Simulation summary

* K2Cu3Ge5O14 (space group P-1): Boltzmann equation in r2SCAN+U share of the lattice thermal conductivity that is tunnelling between modes at 300 K by the Boltzmann equation in r2SCAN+U 21.02 %, mean width of the phonons, as a share of their frequency, in r2SCAN+U at 300 K 3.5 %
* delafossite cuprous ferrite (space group R-3m): Boltzmann equation in r2SCAN+U share of the lattice thermal conductivity that is tunnelling between modes at 300 K by the Boltzmann equation in r2SCAN+U 1.00 %, mean width of the phonons, as a share of their frequency, at 300 K by the Boltzmann equation in r2SCAN+U 1.90 %
* Ti2VO4 (space group Fdd2): Boltzmann equation in r2SCAN+U share of the lattice thermal conductivity that is tunnelling between modes at 300 K by the Boltzmann equation in r2SCAN+U 4.00 %, mean width of the phonons, as a share of their frequency, at 300 K by the Boltzmann equation in r2SCAN+U 1.30 %
* lithium nickel vanadate (space group Imma): Boltzmann equation in r2SCAN+U share of the lattice thermal conductivity that is tunnelling between modes at 300 K by the Boltzmann equation in r2SCAN+U 5.48 %, mean width of the phonons, as a share of their frequency, at 300 K by the Boltzmann equation in r2SCAN+U 2.37 %
* Mg2CoTa2O8 (space group C2/c): Boltzmann equation in r2SCAN+U share of the lattice thermal conductivity that is tunnelling between modes at 300 K by the Boltzmann equation in r2SCAN+U 11.08 %, mean width of the phonons, as a share of their frequency, at 300 K by the Boltzmann equation in r2SCAN+U 1.72 %
* copper metavanadate (space group P-1): Boltzmann equation in r2SCAN+U share of the lattice thermal conductivity that is tunnelling between modes at 300 K by the Boltzmann equation in r2SCAN+U 7.59 %, mean width of the phonons, as a share of their frequency, at 300 K by the Boltzmann equation in r2SCAN+U 2.79 %
* Li4NiSb2O8 (space group P2_1/c): Boltzmann equation in r2SCAN+U share of the lattice thermal conductivity that is tunnelling between modes at 300 K by the Boltzmann equation in r2SCAN+U 18.00 %, mean width of the phonons, as a share of their frequency, in r2SCAN+U at 300 K 2.4 %
* Mg2Ti3O8 (space group P6_3mc): Boltzmann equation in r2SCAN+U share of the lattice thermal conductivity that is tunnelling between modes at 300 K by the Boltzmann equation in r2SCAN+U 18.86 %, mean width of the phonons, as a share of their frequency, at 300 K by the Boltzmann equation in r2SCAN+U 5.13 %, mean lattice thermal conductivity in r2SCAN+U at 300 K 5.00 W/(m K)
* SrCuO2 (space group Cmcm): Boltzmann equation in r2SCAN+U share of the lattice thermal conductivity that is tunnelling between modes at 300 K by the Boltzmann equation in r2SCAN+U 3.67 %, mean width of the phonons, as a share of their frequency, at 300 K by the Boltzmann equation in r2SCAN+U 2.20 %
* sodium orthoniobate (space group Pmn2_1): Boltzmann equation in r2SCAN+U share of the lattice thermal conductivity that is tunnelling between modes at 300 K by the Boltzmann equation in r2SCAN+U 6.23 %, ratio of the best direction's lattice thermal conductivity to the worst's at 300 K by the Boltzmann equation in r2SCAN+U 1.46, lattice thermal conductivity in its worst direction at 300 K by the Boltzmann equation in r2SCAN+U 4.55 W/(m K), mean width of the phonons, as a share of their frequency, at 300 K by the Boltzmann equation in r2SCAN+U 2.26 %, mean lattice thermal conductivity in r2SCAN+U at 300 K 5.81 W/(m K)
* Li2TiV2O6 (space group C2/m): Boltzmann equation in r2SCAN+U share of the lattice thermal conductivity that is tunnelling between modes at 300 K by the Boltzmann equation in r2SCAN+U 8.14 %, mean width of the phonons, as a share of their frequency, in r2SCAN+U at 300 K 3.7 %
* Mg2Mo3O8 (space group P63mc): Boltzmann equation in r2SCAN+U share of the lattice thermal conductivity that is tunnelling between modes at 300 K by the Boltzmann equation in r2SCAN+U 2.00 %, ratio of the best direction's lattice thermal conductivity to the worst's at 300 K by the Boltzmann equation in r2SCAN+U 1.87, lattice thermal conductivity in its worst direction at 300 K by the Boltzmann equation in r2SCAN+U 12.07 W/(m K), mean width of the phonons, as a share of their frequency, at 300 K by the Boltzmann equation in r2SCAN+U 0.80 %, mean lattice thermal conductivity at 300 K by the Boltzmann equation in r2SCAN+U 19.11 W/(m K)
* NiTcSb2O6 (space group C2/c): Boltzmann equation in r2SCAN+U share of the lattice thermal conductivity that is tunnelling between modes at 300 K by the Boltzmann equation in r2SCAN+U 7.91 %, mean width of the phonons, as a share of their frequency, at 300 K by the Boltzmann equation in r2SCAN+U 2.04 %
* Li11FeW7O28 (space group Cm): Boltzmann equation in r2SCAN+U share of the lattice thermal conductivity that is tunnelling between modes at 300 K by the Boltzmann equation in r2SCAN+U 32.70 %, mean width of the phonons, as a share of their frequency, at 300 K by the Boltzmann equation in r2SCAN+U 3.97 %
* MgV5O12 (space group P1): Boltzmann equation in r2SCAN+U share of the lattice thermal conductivity that is tunnelling between modes at 300 K by the Boltzmann equation in r2SCAN+U 24.11 %, mean width of the phonons, as a share of their frequency, in r2SCAN+U at 300 K 3.6 %
* LaNiO2(O2) (space group P-1): Boltzmann equation in r2SCAN+U share of the lattice thermal conductivity that is tunnelling between modes at 300 K by the Boltzmann equation in r2SCAN+U 2.74 %, mean width of the phonons, as a share of their frequency, at 300 K by the Boltzmann equation in r2SCAN+U 2.53 %
* Na2Cu5Si4O14 (space group P-1): Boltzmann equation in r2SCAN+U share of the lattice thermal conductivity that is tunnelling between modes at 300 K by the Boltzmann equation in r2SCAN+U 9.67 %, mean width of the phonons, as a share of their frequency, at 300 K by the Boltzmann equation in r2SCAN+U 2.00 %
* NiSnO3 (space group R-3): Boltzmann equation in r2SCAN+U share of the lattice thermal conductivity that is tunnelling between modes at 300 K by the Boltzmann equation in r2SCAN+U 1.78 %, mean width of the phonons, as a share of their frequency, at 300 K by the Boltzmann equation in r2SCAN+U 1.42 %
* MnVO4 (space group Imma): Boltzmann equation in r2SCAN+U+rVV10 share of the lattice thermal conductivity that is tunnelling between modes at 300 K by the Boltzmann equation in r2SCAN+U 3.19 %, mean width of the phonons, as a share of their frequency, at 300 K by the Boltzmann equation in r2SCAN+U 1.59 %
* Mg3MnO4 (space group I4/mmm): Boltzmann equation in r2SCAN+U share of the lattice thermal conductivity that is tunnelling between modes at 300 K by the Boltzmann equation in r2SCAN+U 2.74 %, mean width of the phonons, as a share of their frequency, at 300 K by the Boltzmann equation in r2SCAN+U 1.37 %
* Bi3FeO7 (space group P21): Boltzmann equation in r2SCAN+U share of the lattice thermal conductivity that is tunnelling between modes at 300 K by the Boltzmann equation in r2SCAN+U 20.68 %, mean width of the phonons, as a share of their frequency, at 300 K by the Boltzmann equation in r2SCAN+U 3.46 %
* CrSb3(PO4)6 (space group R3): Boltzmann equation in r2SCAN+U share of the lattice thermal conductivity that is tunnelling between modes at 300 K by the Boltzmann equation in r2SCAN+U 34.04 %, mean width of the phonons, as a share of their frequency, in r2SCAN+U at 300 K 2.6 %
* Al2MoO6 (space group P4_2/mnm): Boltzmann equation in r2SCAN+U share of the lattice thermal conductivity that is tunnelling between modes at 300 K by the Boltzmann equation in r2SCAN+U 5.61 %, ratio of the best direction's lattice thermal conductivity to the worst's at 300 K by the Boltzmann equation in r2SCAN+U 1.17, lattice thermal conductivity in its worst direction at 300 K by the Boltzmann equation in r2SCAN+U 11.45 W/(m K), mean width of the phonons, as a share of their frequency, at 300 K by the Boltzmann equation in r2SCAN+U 1.85 %, mean lattice thermal conductivity in r2SCAN+U at 300 K 12.8 W/(m K)
* NiTa2O6 (space group P42/mnm): Boltzmann equation in r2SCAN+U share of the lattice thermal conductivity that is tunnelling between modes at 300 K by the Boltzmann equation in r2SCAN+U 9.00 %, mean width of the phonons, as a share of their frequency, at 300 K by the Boltzmann equation in r2SCAN+U 3.00 %
* brownmillerite Ca2Cr2O5: Boltzmann equation in r2SCAN+U share of the lattice thermal conductivity that is tunnelling between modes at 300 K by the Boltzmann equation in r2SCAN+U 20.15 %, mean width of the phonons, as a share of their frequency, at 300 K by the Boltzmann equation in r2SCAN+U 3.01 %
* double perovskite Ca2NiWO6: Boltzmann equation in r2SCAN+U share of the lattice thermal conductivity that is tunnelling between modes at 300 K by the Boltzmann equation in r2SCAN+U 9.36 %, mean width of the phonons, as a share of their frequency, at 300 K by the Boltzmann equation in r2SCAN+U 2.10 %
* AlMoO3 (space group P2_1/m): Boltzmann equation in r2SCAN+U share of the lattice thermal conductivity that is tunnelling between modes at 300 K by the Boltzmann equation in r2SCAN+U 0.71 %, mean width of the phonons, as a share of their frequency, in r2SCAN+U at 300 K 0.9 %
* Mn3WO6 (space group R-3): Boltzmann equation in r2SCAN+U share of the lattice thermal conductivity that is tunnelling between modes at 300 K by the Boltzmann equation in r2SCAN+U 32.88 %, mean width of the phonons, as a share of their frequency, at 300 K by the Boltzmann equation in r2SCAN+U 6.05 %
* Fe2SiO4 (space group Pnma): Boltzmann equation in r2SCAN+U share of the lattice thermal conductivity that is tunnelling between modes at 300 K by the Boltzmann equation in r2SCAN+U 14.05 %, mean width of the phonons, as a share of their frequency, at 300 K by the Boltzmann equation in r2SCAN+U 3.18 %
* Na4CuO3 (space group Cc): Boltzmann equation in r2SCAN+U share of the lattice thermal conductivity that is tunnelling between modes at 300 K by the Boltzmann equation in r2SCAN+U 50.12 %, mean width of the phonons, as a share of their frequency, at 300 K by the Boltzmann equation in r2SCAN+U 7.25 %
* TiGeO3 (space group R-3): Boltzmann equation in r2SCAN+U+rVV10 share of the lattice thermal conductivity that is tunnelling between modes at 300 K by the Boltzmann equation in r2SCAN+U 3.32 %, mean width of the phonons, as a share of their frequency, at 300 K by the Boltzmann equation in r2SCAN+U 3.27 %, mean lattice thermal conductivity at 300 K by the Boltzmann equation in r2SCAN+U 11.95 W/(m K)
* GaMoO3 (space group C2/c): Boltzmann equation in r2SCAN+U share of the lattice thermal conductivity that is tunnelling between modes at 300 K by the Boltzmann equation in r2SCAN+U 2.62 %, mean width of the phonons, as a share of their frequency, in r2SCAN+U at 300 K 1.1 %